Q: What does ωB97M-V/SMD//B3LYP-D4 give for Si-Si bond cleavage in SiH(SiH3)(OH)-SiH3 (a cluster model of silicon) by H3PO4 in aqueous solution (3 additional explicit water molecules, 1 M etchant, direct pathway without adduct formation) (remark: this method missed its lab check)?
A: The gas-phase electronic contribution to the activation free energy at 25 °C is 47.3 kJ mol⁻¹, the implicit-solvent correction to the activation free energy at 25 °C is -6.1 kJ mol⁻¹, the vibrational zero-point term in the activation Gibbs energy at T = 25 °C is 7.3 kJ mol⁻¹, the thermal enthalpy contribution to ΔG‡ at 25 °C is -4.3 kJ mol⁻¹ and the entropic barrier −TΔS‡ at 25 °C is 63.4 kJ mol⁻¹.

Task: estimate the PBE0-D3(BJ)/SMD//B3LYP-D4 result for the ethylenediamine-assisted Si–O hydrolysis step in the aqueous etching of SiO2 (modeled by the Si(OH)3-OSiH3 cluster) (3 additional explicit water molecules, 1 M etchant, associative mechanism) (remark: this method missed its lab check).
Answer: complexation free energy at 25 °C (reactant complex minus separated reactants) -7.6 kJ mol⁻¹, free energy of activation from the separated reactants to the first transition state at 25 °C (Si–O bond formation with 2 hydrogen transfers) 45.1 kJ mol⁻¹, relative Gibbs energy of the intermediate adduct (25 °C, separated reactants taken as zero) 27.5 kJ mol⁻¹, Gibbs energy at 25 °C of the second transition state, where the silicon–oxygen bond breaks, referenced to infinitely separated reactants 50.1 kJ mol⁻¹ and free energy of the product complex with respect to the isolated reactants at 25 °C -1.9 kJ mol⁻¹